Calculated properties

formula & space group & method & result \\
\hline
orthorhombic strontium indium tin selenide (Sr$_2$InSnSe$_5$) & Cmc2$_1$ & r2SCAN+rVV10 & average volume of strontium atoms by Bader partitioning 19.6 Å³; average volume of indium atoms by Bader partitioning 19.5 Å³; average volume of tin atoms by Bader partitioning 20.8 Å³; average volume of selenium atoms by Bader partitioning 33.6 Å³ \\
Co5Ir & C2/m & r2SCAN & average volume of cobalt atoms by Bader partitioning 10.7 Å³; average volume of iridium atoms by Bader partitioning 17.0 Å³ \\
monoclinic CrAg$_2$H$_2$F$_8$ & C2/m & r2SCAN+U & average volume of silver atoms by Bader partitioning 16.5 Å³; average volume of chromium atoms by Bader partitioning 7.2 Å³; average volume of hydrogen atoms by Bader partitioning 0.9 Å³; average volume of fluorine atoms by Bader partitioning 13.4 Å³ \\
tetragonal yttrium rhenium silicide (Y$_2$Re$_3$Si$_5$) & P4/mnc & r2SCAN & average volume of yttrium atoms by Bader partitioning 14.5 Å³; average volume of rhenium atoms by Bader partitioning 19.8 Å³; average volume of silicon atoms by Bader partitioning 15.4 Å³ \\
monoclinic yttrium copper germanide (Y$_2$CuGe) & P2$_1$/m & r2SCAN & average volume of yttrium atoms by Bader partitioning 17.6 Å³; average volume of copper atoms by Bader partitioning 23.9 Å³; average volume of germanium atoms by Bader partitioning 30.4 Å³ \\
monoclinic Ca$_3$Si$_2$As$_4$ & C2/c & r2SCAN & average volume of calcium atoms by Bader partitioning 14.6 Å³; average volume of silicon atoms by Bader partitioning 14.0 Å³; average volume of arsenic atoms by Bader partitioning 36.2 Å³ \\
orthorhombic vanadium tin antimonide (VSnSb) & Fddd & r2SCAN & average volume of vanadium atoms by Bader partitioning 12.3 Å³; average volume of tin atoms by Bader partitioning 23.7 Å³; average volume of antimony atoms by Bader partitioning 25.1 Å³ \\
tetragonal calcium nickel aluminum silicide (CaNiAlSi$_2$) & I$\bar{4}$m2 & r2SCAN & average volume of calcium atoms by Bader partitioning 12.8 Å³; average volume of nickel atoms by Bader partitioning 15.8 Å³; average volume of aluminum atoms by Bader partitioning 6.6 Å³; average volume of silicon atoms by Bader partitioning 23.4 Å³ \\
tetragonal intermetallic NbRh$_4$Ga$_5$ & P4/mmm & r2SCAN & average volume of niobium atoms by Bader partitioning 16.1 Å³; average volume of rhodium atoms by Bader partitioning 16.4 Å³; average volume of gallium atoms by Bader partitioning 11.9 Å³ \\
orthorhombic lanthanum copper silicide (La$_3$Cu$_4$Si$_4$) & Immm & r2SCAN & average volume of lanthanum atoms by Bader partitioning 20.9 Å³; average volume of copper atoms by Bader partitioning 15.3 Å³; average volume of silicon atoms by Bader partitioning 21.6 Å³ \\
tetragonal intermetallic Pd$_{12}$In$_3$Sn & P4/mmm & r2SCAN & average volume of palladium atoms by Bader partitioning 16.4 Å³; average volume of indium atoms by Bader partitioning 14.6 Å³; average volume of tin atoms by Bader partitioning 15.3 Å³ \\
orthorhombic Ba$_3$P$_3$O$_{10}$Cl & Pca2$_1$ & r2SCAN & average volume of barium atoms by Bader partitioning 24.8 Å³; average volume of phosphorus atoms by Bader partitioning 2.9 Å³; average volume of oxygen atoms by Bader partitioning 16.4 Å³; average volume of chlorine atoms by Bader partitioning 35.1 Å³ \\
VNiPt & Pmmm & r2SCAN & average volume of vanadium atoms by Bader partitioning 9.3 Å³; average volume of nickel atoms by Bader partitioning 11.7 Å³; average volume of platinum atoms by Bader partitioning 17.5 Å³ \\
tetragonal intermetallic Ba$_2$MgAu$_4$Al$_3$ & P$\bar{4}$m2 & r2SCAN & average volume of barium atoms by Bader partitioning 25.8 Å³; average volume of magnesium atoms by Bader partitioning 7.5 Å³; average volume of gold atoms by Bader partitioning 34.5 Å³; average volume of aluminum atoms by Bader partitioning 11.9 Å³ \\
orthorhombic intermetallic GdNiAl$_4$ & Cmcm & r2SCAN & average volume of gadolinium atoms by Bader partitioning 18.0 Å³; average volume of nickel atoms by Bader partitioning 27.6 Å³; average volume of aluminum atoms by Bader partitioning 14.4 Å³ \\
orthorhombic intermetallic TiMoCo$_6$ & Pmm2 & r2SCAN & average volume of titanium atoms by Bader partitioning 9.1 Å³; average volume of molybdenum atoms by Bader partitioning 13.8 Å³; average volume of cobalt atoms by Bader partitioning 12.0 Å³ \\
triclinic CuMn$_2$P$_2$O$_8$ & P$\bar{1}$ & r2SCAN+U & average volume of copper atoms by Bader partitioning 11.6 Å³; average volume of manganese atoms by Bader partitioning 11.1 Å³; average volume of phosphorus atoms by Bader partitioning 2.7 Å³; average volume of oxygen atoms by Bader partitioning 14.3 Å³ \\
Ag9Si2O8(NO3) & P1 & r2SCAN & average volume of silver atoms by Bader partitioning 18.4 Å³; average volume of silicon atoms by Bader partitioning 2.8 Å³; average volume of nitrogen atoms by Bader partitioning 5.6 Å³; average volume of oxygen atoms by Bader partitioning 12.9 Å³ \\
tetragonal intermetallic Pd$_3$CuZn$_{12}$ & P4/mmm & r2SCAN & average volume of palladium atoms by Bader partitioning 17.5 Å³; average volume of copper atoms by Bader partitioning 13.3 Å³; average volume of zinc atoms by Bader partitioning 12.8 Å³ \\
Ra2SrUO6 & P21/c & r2SCAN & average volume of radium atoms by Bader partitioning 28.0 Å³; average volume of strontium atoms by Bader partitioning 16.1 Å³; average volume of uranium atoms by Bader partitioning 13.9 Å³; average volume of oxygen atoms by Bader partitioning 15.7 Å³ \\
Ti2I5Br & Amm2 & r2SCAN+U+rVV10 & average volume of titanium atoms by Bader partitioning 11.1 Å³; average volume of iodine atoms by Bader partitioning 45.6 Å³; average volume of bromine atoms by Bader partitioning 37.4 Å³ \\
cubic barium thulium niobium oxide (Ba$_2$TmNbO$_6$) & Fm$\bar{3}$m & r2SCAN & average volume of barium atoms by Bader partitioning 22.6 Å³; average volume of thulium atoms by Bader partitioning 11.7 Å³; average volume of niobium atoms by Bader partitioning 8.8 Å³; average volume of oxygen atoms by Bader partitioning 13.7 Å³ \\
hexagonal BaB$_3$F$_{12}$ & P6$_3$/m & r2SCAN & average volume of barium atoms by Bader partitioning 23.8 Å³; average volume of boron atoms by Bader partitioning 1.0 Å³; average volume of fluorine atoms by Bader partitioning 15.8 Å³ \\
hexagonal intermetallic YScZn$_2$Sn$_2$ & P6$_3$/mmc & r2SCAN & average volume of yttrium atoms by Bader partitioning 16.3 Å³; average volume of scandium atoms by Bader partitioning 13.3 Å³; average volume of zinc atoms by Bader partitioning 18.6 Å³; average volume of tin atoms by Bader partitioning 32.0 Å³ \\
monoclinic intermetallic Y$_5$Sc$_4$Mg & P2/m & r2SCAN & average volume of yttrium atoms by Bader partitioning 26.1 Å³; average volume of scandium atoms by Bader partitioning 31.7 Å³; average volume of magnesium atoms by Bader partitioning 30.7 Å³ \\
tetragonal intermetallic Y$_2$Rh$_4$ZnGa$_3$ & P$\bar{4}$m2 & r2SCAN & average volume of yttrium atoms by Bader partitioning 15.7 Å³; average volume of rhodium atoms by Bader partitioning 21.6 Å³; average volume of zinc atoms by Bader partitioning 14.3 Å³; average volume of gallium atoms by Bader partitioning 14.8 Å³ \\
tetragonal rubidium lanthanum selenide (RbLaSe$_4$) & P4/nbm & r2SCAN+rVV10 & average volume of rubidium atoms by Bader partitioning 28.9 Å³; average volume of lanthanum atoms by Bader partitioning 21.4 Å³; average volume of selenium atoms by Bader partitioning 32.2 Å³ \\
monoclinic Cr$_3$Se$_4$ & - & r2SCAN & average volume of chromium atoms by Bader partitioning 11.1 Å³; average volume of selenium atoms by Bader partitioning 26.7 Å³ \\
rhombohedral rubidium erbium sulfide (RbErS$_2$) & R$\bar{3}$m & r2SCAN+rVV10 & average volume of rubidium atoms by Bader partitioning 26.8 Å³; average volume of erbium atoms by Bader partitioning 14.9 Å³; average volume of sulfur atoms by Bader partitioning 31.8 Å³ \\
triclinic barium cobalt rhodium oxide (BaCoRhO$_6$) & P1 & r2SCAN+U & average volume of barium atoms by Bader partitioning 25.7 Å³; average volume of cobalt atoms by Bader partitioning 6.6 Å³; average volume of rhodium atoms by Bader partitioning 10.0 Å³; average volume of oxygen atoms by Bader partitioning 14.0 Å³ \\
orthorhombic intermetallic Y$_2$ScRh$_3$ & Cmmm & r2SCAN & average volume of yttrium atoms by Bader partitioning 14.2 Å³; average volume of scandium atoms by Bader partitioning 10.7 Å³; average volume of rhodium atoms by Bader partitioning 24.6 Å³ \\
hexagonal yttrium gold germanide (YAuGe) & P6$_3$mc & r2SCAN & average volume of yttrium atoms by Bader partitioning 15.3 Å³; average volume of gold atoms by Bader partitioning 26.1 Å³; average volume of germanium atoms by Bader partitioning 21.3 Å³ \\